Calculated properties

Task: estimate the GGA-PBE result for ZrTiSe2S2 in Cmmm (remark: doubtful: it includes the strain energy of another functional's geometry).
Answer: energy of mixing from ZrTiS4 and ZrTiSe4 in the Cmmm structure 8.866 meV/atom

Q: What does MACE-MPA-0 (machine-learned potential) give for ZrTiSeS3 in Amm2 (remark: doubtful: the cell and its end members may not have kept one structure)?
A: The energy of mixing from ZrTiS4 and ZrTiSe4 in the Cmmm structure is -8.733 meV/atom.